DFT results

BeZnTe$_2$ (P3m1); PBEsol (remark: without LO-TO splitting); maximum zone-center phonon frequency (no LO-TO splitting): 461 cm-1
YZnSn$_2$, (100) film, about 9 Å thick; HISS; mean density of states in a window of roughly ±0.2 eV centred on E$_F$: 0.357 states/eV per atom